Simulation summary

| formula | space group | case | functional | remark | result |
|---|---|---|---|---|---|
| otherwise H-passivated (110) surface of Ge | - | band of the symmetric Si-Cl stretch of Cl bonded to Si (one mode per cell) at the reacting site after the step SiH2Cl2(g) → SiHCl2* + H* (at two bonded surface atoms (bare Ge and bare Ge)), 1.4 nm² cell | PBEsol | the product may have lower forms | harmonic wavenumber 505 cm-1 |
| β-Si₃N₄(0001) (NH₂: 6.0 nm⁻², NH: 6.0 nm⁻²) | - | band of the Si-N stretch of NH2 bonded to Si (mixed with the motion of the slab's own bonds; one mode per cell) at the reacting site before the step N-H* + SiH2I2 → N-SiH2I* + HI, 1.5 nm² cell | PBEsol | such values missed their lab check in r2SCAN+rVV10 | harmonic wavenumber 821 cm-1 |
| AlN(10-10), with one NH2 on each top Al and one H on each top N | - | band of the antisymmetric Al-N stretch of NH bonded to three Al (mixed with the skeletal bend at NH bonded to three Al; skeletal bend at Al bonded to four N; 9 modes per cell), 0.9 nm² cell | r2SCAN+rVV10 | - | harmonic wavenumber (intensity-weighted mean) 656 cm-1; harmonic wavenumber with D in place of H 617 cm-1 |
| hydroxylated α-Al₂O₃(0001) (15.3 bridging OH/nm²) | - | band of the bend of OH bonded to two Al (the higher in wavenumber of 2 such; 2 modes per cell) at the reacting site after the step O-H* + HfCl4 → O-HfCl3* + HCl, 1.4 nm² cell | PBEsol | such values missed their lab check in r2SCAN+rVV10; the product may have lower forms | harmonic wavenumber (intensity-weighted mean) 917 cm-1 |
| c-Si | - | complex of a substitutional bismuth atom and a substitutional boron atom (BiSi–BSi), charge 0, C3v symmetry, local vibrational mode: the only one, 2-fold degenerate | r2SCAN | - | harmonic wavenumber 651 cm-1; harmonic wavenumber (64-site cell, one k-point) 654 cm-1; harmonic wavenumber (¹⁰B in place of ¹¹B at the defect's B) 676 cm-1 |
| amorphous SiO₂ slab bearing 4.1 OH per square nanometer of surface | - | loss peak (mostly the symmetric C-H stretch of CH3 bonded to N) in the infrared difference spectrum (after less before, reacting groups only, field normal to the surface, 20 cm-1 line width) of the step O-H* + O-Hf(C5H5)(NMe2)2* → (O)2Hf(C5H5)(NMe2)* + HNMe2 (earlier: HfCp(NMe2)3 binds at O-H and loses NMe2 as HNMe2), 1.5 nm² cell | r2SCAN+rVV10 | such values missed their lab check in r2SCAN+rVV10; one small patch, and a learned potential made the glass; the product may have lower forms | harmonic wavenumber 2940 cm-1 |
| monoclinic HfO2 | P21/c | vacancy of O next to interstitial H, charge -1, at a 4-fold site of O, C1 symmetry, local vibrational mode: the 2nd highest of 3 | r2SCAN | - | harmonic wavenumber 1138 cm-1; harmonic wavenumber (D in place of the defect's H) 845 cm-1; harmonic wavenumber (¹⁸O in place of ¹⁶O at an O 2.22 Å from the defect's H) 1136 cm-1 |
| 4H-SiC | P6₃mc | complex of hydrogen in an interstitial position and beryllium at the silicon position (Hᵢ–Be_{Si}), 4H polytype, charge -1, nearly C3v symmetry, local vibrational mode: the 3rd highest of 4, in a phonon gap | r2SCAN | its lab check passed, but had no case like this | harmonic wavenumber 680 cm-1; harmonic wavenumber (D in place of the defect's H) 669 cm-1; harmonic wavenumber (¹³C in place of ¹²C at a C 1.07 Å from the defect's H) 668 cm-1 |
| InGaZnO₄ | P2/m | complex of nitrogen at the oxygen position and aluminum at the gallium position (NO–AlGa), Ga and Zn ordered in rows, charge +2, C1 but nearly Cs symmetry, local vibrational mode: the 3rd highest of 4 found about its light atoms, shared by the defect's Al and N | PBEsol at r2SCAN's lattice | its lab check passed, but had no case like this; the defect has a further local mode, which wasn't calculated | harmonic wavenumber 749 cm-1 |
| clean Cu(111) | - | gain peak (mostly the antisymmetric deformation of CH3 bonded to C) in the infrared difference spectrum (after less before, reacting groups only, field normal to the surface, 20 cm-1 line width) of the step EtSH → SEt* + H* (EtSH dissociates at a bond to H), 0.9 nm² cell | r2SCAN+rVV10 | such values missed their lab check in r2SCAN+rVV10; the product may have lower forms | harmonic wavenumber 1462 cm-1 |
| clean Ru(0001) | - | band of the umbrella of CH3 bonded to O (one mode per cell) at the reacting site before the step OMe* + H* → MeOH (earlier: MeOH dissociates at a bond to H), 1.0 nm² cell | PBEsol | such values missed their lab check in r2SCAN+rVV10 | harmonic wavenumber 1376 cm-1 |
| wurtzite GaN | P6₃mc | complex of hydrogen in an interstitial position and silicon at the gallium position (Hᵢ–Si_{Ga}), charge 0, Cs symmetry, local vibrational mode: the 6th highest of 11, mostly of atoms other than the defect's H and Si | r2SCAN | may lie within the host's longitudinal optical band | harmonic wavenumber 752 cm-1 |
| clean AlAs(110) | - | band of the antisymmetric deformation of CH3 bonded to C (6 modes per cell) at the reacting site after the step AsH2C(CH3)3(g) → AsHC(CH3)3* + H* (at two bonded surface atoms (bare Al and bare As)), 1.4 nm² cell | PBEsol | the product may have lower forms | harmonic wavenumber (intensity-weighted mean) 1410 cm-1 |
| ordered Hf₀.₅Zr₀.₅O₂ | Pc | complex of the oxygen self-interstitial and tantalum at the hafnium position (Oᵢ–Ta_{Hf}), polar orthorhombic phase, Hf and Zr in alternate (001) planes, charge +1, at a 3-fold site of O, C1 symmetry, local vibrational mode: the only one, mainly a stretch of O-O | PBEsol at r2SCAN's lattice | its lab check passed, but had no case like this | harmonic wavenumber 917 cm-1 |
| wurtzite ZnO | P6₃mc | complex of fluorine at the oxygen position and copper at the zinc position (FO–CuZn), charge +1, Cs symmetry, local vibrational mode: the 2nd highest of 2, in a phonon gap | PBEsol at r2SCAN's lattice | its lab check passed, but had no case like this | harmonic wavenumber 280 cm-1 |
| monoclinic ZrO2 | P21/c | interstitial H next to interstitial O, charge +1, at a 3-fold site of O, C1 symmetry, local vibrational mode: the highest of 3, mainly a stretch of O-H | RPBE at r2SCAN's lattice | - | harmonic wavenumber 3491 cm-1 |
| zinc-blende ZnS | F4̄3m | complex of hydrogen in an interstitial position and sodium at the zinc position (Hᵢ–Na_{Zn}), charge 0, C3v symmetry, local vibrational mode: the 3rd highest of 8, 2-fold degenerate | HSE06 at r2SCAN's lattice | - | harmonic wavenumber (64-site cell, one k-point) 385 cm-1 |
| gaseous PCl2Br⁺ | - | doublet, cation of: bromodichlorophosphine | ωB97X-D3(BJ) | - | harmonic wavenumber (mode 1 of 6 in ascending order) 160 cm-1; harmonic wavenumber (mode 2 of 6 in ascending order) 177 cm-1; harmonic wavenumber (mode 3 of 6 in ascending order) 249 cm-1; harmonic wavenumber (mode 4 of 6 in ascending order) 441 cm-1; harmonic wavenumber (mode 5 of 6 in ascending order) 623 cm-1; harmonic wavenumber (mode 6 of 6 in ascending order) 673 cm-1 |
| cubic GaAs | - | silicon at the gallium position (SiGa), charge +1, Td symmetry, local vibrational mode: the only one, 3-fold degenerate | r2SCAN | - | harmonic wavenumber 374 cm-1; harmonic wavenumber (64-site cell, one k-point) 377 cm-1; harmonic wavenumber (³⁰Si in place of ²⁸Si at the defect's Si) 364 cm-1 |